DFT results

Calculations on GeF3 (Pm-3m) with G0W0@r²SCAN yield a quasiparticle band narrowing at the Fermi energy (G₀W₀ on top of r²SCAN) of 2 %, a r2SCAN+G0W0 occupied QP bandwidth of 4.33 eV and a Z(EF) from r2SCAN-based G0W0 of 0.59. With G0W0@r²SCAN, we obtain for Hg3SbO2F6 (R-3m) a quasiparticle band narrowing at the Fermi energy (G₀W₀ on top of r²SCAN) of -16 %, a r2SCAN+G0W0 occupied QP bandwidth of 4.80 eV and a Z(EF) from r2SCAN-based G0W0 of 0.62. With G0W0@r²SCAN, we obtain for WTe2I (Pmmn) a quasiparticle band narrowing at the Fermi energy (G₀W₀ on top of r²SCAN) of -3 %, a r2SCAN+G0W0 occupied QP bandwidth of 6.23 eV and a Z(EF) from r2SCAN-based G0W0 of 0.69. Calculations on CsMo3O9 (P6/mmm) with G0W0@r²SCAN yield a quasiparticle band narrowing at the Fermi energy (G₀W₀ on top of r²SCAN) of 0.00 %, a r2SCAN+G0W0 occupied QP bandwidth of 1.08 eV and a Z(EF) from r2SCAN-based G0W0 of 0.65.